First-principles data

crystal, symmetry, functional, result
RbGdTeSe, R3m, r²SCAN+rVV10, ΔE to next VB (same spin) 0.00 eV
Ag₂As₂O₇, C2/m, DFT-r2SCAN, volume per atom 14.0 Å³ per atom
InMg₂Sr₃, P3̄m1, DFT-r2SCAN, unscreened intraband plasma energy 3.24 eV; lowest plasmon excitation energy 9.69 eV; plasmonic quality factor −ε_1/ε_2 at 633 nm 0.45; solar absorptivity of the opaque material 36 %; visible light transmission (VLT) through a 10 nm film 34 %; width of the photon-energy range with hyperbolic dispersion 0.00 eV
SrCuZnF6, C2, DFT-r2SCAN, elastic stiffness C46 6.5 GPa